rev-vdW-DF2//r²SCAN+rVV10 gives the etch step *WO2F + *F → WO2F2(g) (the W is an adatom, and takes F from the terrace) on W(110) with its terrace covered by 0.9 F per nm² (1.13 nm² surface cell) (remark: not checked against measurements; a higher saddle may lie on the way; the saddle may be that of another motion) an activation energy barrier of 0.18 eV, a reverse barrier height referenced to the adsorbed products of 0.23 eV and an overall barrier height with desorption, max(E_j − E_i) for state j after state i of 3.85 eV.
DFT (PBEsol) predicts that Nb at the Σ13 (31-40)[0001] symmetric tilt grain boundary in hcp Ru (one solute atom per 0.83 nm²) (remark: only its sign in r2SCAN was checked against measurements) has a ΔW_sep per solute atom (Rice-Wang), solute at the most stable site of either fracture surface, negative for embrittlement of 0.15 eV.
r²SCAN+rVV10 predicts that the band of the In-O stretch of O bonded to two Ga and In (mixed with the Ga-O stretch of O bonded to two Ga and In; skeletal bend at Ga bonded to five O; one mode per cell) at the reacting site before the step O-GaMe2* + H2O → O-GaMe(OH)* + CH4 (earlier: GaMe3 binds at O-H and loses Me as CH4) on amorphous InGaZnO4 surface model (OH coverage = 6.9 nm⁻²) (cell area 1.2 nm²) (remark: not checked against measurements; one small patch, and a learned potential made the glass) has an infrared intensity per cell for polarization perpendicular to the surface of 110 km/mol.
transition-state theory with Eckart tunneling on r²SCAN-D4//ωB97X-D3(BJ) predicts that the gas-phase reaction Ta(CH3O)2(CH3)Cl2 + CH3OH → Ta(CH3O)3Cl2 + CH4 (remark: the same calculation in ωB97M-V missed its lab check on rates) has a log10(k_∞/cm³ molecule⁻¹ s⁻¹) at 100 °C of -14.4, a log10(k_∞/cm³ molecule⁻¹ s⁻¹) at 200 °C of -14.5, a log10(k_∞/cm³ molecule⁻¹ s⁻¹) at 300 °C of -14.6 and a log10(k_∞/cm³ molecule⁻¹ s⁻¹) at 400 °C of -14.5.
HSE06 hybrid DFT predicts that a Rh substitutional on Ti in tetragonal perovskite PbTiO3 (remark: less sure for a partly filled d or f shell; the host's gap is unsure) has a transition level ε(+1/0) measured from the VBM of 0.44 eV, a transition level ε(+1/0) measured down from the CBM of 2.68 eV, a transition level ε(0/-1) measured from the VBM of 0.82 eV and a transition level ε(0/-1) measured down from the CBM of 2.30 eV.
rev-vdW-DF2 gives atomic N on the Mo(100) surface (1.3 N atoms/nm², most stable site) (remark: this method missed its lab check on pure metals; run without spin, though it may be magnetic) a nitrogen adsorption energy ΔE_ads referenced to NH3(g) − 3/2 H2(g) (negative values are exothermic) of -1.61 eV.
rev-vdW-DF2 gives the surface reaction cyclo[C(CH3)(SiI)CHCHCHCH]* → cyclo[C(CH3)(Si)CHCHCHCH]* + I* over the Si-terminated (210) facet of HfSi (axes b < c < a) (remark: not checked against measurements) a ΔE_rxn (species adsorbed separately) of 0.17 eV.
r²SCAN molecular dynamics predicts that one impact of a neutral 50 eV Ar atom on bare Si0.5Ge0.5(100), with buckled dimers (p(2×2)) (incident along the normal, aimed at a point 0.1 Å from the middle of the widest gap between the top atoms, on a line that passes 0.51 Å from Ge 2.9 Å below the top and 1.52 Å from Ge 4.3 Å below the top, slab at 0 K, depths below the host's highest atom, negative above it) (remark: one trajectory, not a mean) has a lattice kinetic energy of the slab at time 0.8 fs of 0.00 eV, a lattice kinetic energy of the slab at time 5 fs of 0.00 eV, a lattice kinetic energy of the slab at time 9.2 fs of 0.00 eV, a lattice kinetic energy of the slab at time 13.4 fs of 0.00 eV, a lattice kinetic energy of the slab at time 17.7 fs of 0.04 eV and a lattice kinetic energy of the slab at time 22.2 fs of 0.32 eV.
HSE06 ΔSCF on r²SCAN geometries predicts that Cu on Ga's site next to a vacancy of As in zinc-blende GaAs in F-43m (charge +1, atom: As with 1 Cu at 2.30 Å and 3 Ga at 2.41 to 2.44 Å, 2.3 Å from the defect) (remark: such values missed their lab check; one k-point can split like atoms by about 0.3 eV) has an As 3d XPS chemical shift relative to the defect-free host of -0.32 eV.
optB88-vdW//rev-vdW-DF2 gives the reaction Hf(CH3)2Cp2* + H* → Hf(CH3)Cp2* + CH4* on Hf/N-terminated HfN(100) (remark: this method puts whole depositions too far uphill; an adsorbed state has a lower form, perhaps behind a barrier) a ΔE_rxn (species adsorbed separately) of -0.47 eV.
optB88-vdW on rev-vdW-DF2 geometries gives an ordered monolayer of the alkyne C20H38 (R-C≡CH → RCC* + ½ H2, R = octadecyl) on bare Al(111) substrate (3.63 molecules/nm², 1 per cell) (remark: not checked against measurements; noisy by about 0.05 eV) a substrate work function before coating of 4.22 eV.
r²SCAN+rVV10 predicts that vacancy-compensated Sc-doped Hf0.5Zr0.5O2 (monoclinic, P21/c) with 12.5% Sc on cation sites and 3.12% vacancies on O sites (epitaxially strained to the (001) plane of the polar phase at -2% biaxial strain, in its own lowest-energy orientation, single Hf14Zr14Sc4O62 SQS) (remark: not checked against measurements; the polar phase is strongly distorted) has an energy relative to the polar orthorhombic Pca2_1 film of -12.1 meV per formula unit.
r²SCAN+rVV10 predicts that an m-ZrO2 (001) slab in vacuum (P21/c, 6 cation layers) (dopants in the surface cation layer: 1 La for Zr and 1 interstitial H in a bare 2×1 cell of 54 Å²) (remark: not checked against measurements) has a mean CN_eff(La) of 5.7, an average La bond length of 2.446 Å, an average net Bader charge per La atom of 2.22 e, a closest La···H contact distance of 2.97 Å and an average change in host bond vectors far from the dopant sites of 0.05 Å.
HSE06 on r²SCAN geometries gives a Ga atom (bonded to 4 O; 3.21 Å from the defect) at an O vacancy holding one H (charge -1; as H on metal; the missing O was bonded to 3 Ga; nearest metals Ga at 1.5 Å, Ga at 1.5 Å, Ga at 1.8 Å, Ga at 3.3 Å and Ga at 3.5 Å) in amorphous Ga-Zn oxide (Ga:Zn = 5:1) (remark: such values missed their lab check; a learned potential made the glass; metals trap two of the electrons) a quadrupole interaction constant C_Q of the ⁷¹Ga nucleus of 13.6 MHz.
DFT (PBEsol) gives the band of the Hf-N stretch of NH bonded to Ga and Hf (mixed with the Ga-N stretch of NH bonded to Ga and Hf; one mode per cell) at the reacting site after the step N-H* + HfCl4 → N-HfCl3* + HCl on GaN(10-10) slab with a single H adsorbed on every top-layer N and a single NH2 on every top-layer Ga (cell area 1.0 nm²) (remark: the product may have lower forms) a band position (harmonic approximation) of 769 cm^-1.
HSE06 on r²SCAN+rVV10 geometries predicts that polar orthorhombic (Pca21) Hf0.5Zr0.5O2 with Sr on 3.12% of the cation sites and W on 3.12% of the cation sites (stress-free, one quasi-random Hf15Zr15SrWO64 cell, uniform polarization reversal through the tetragonal structure) (remark: not checked against measurements; probably an upper bound) has a ΔE_sw (switching barrier) of 37.3 meV per formula unit.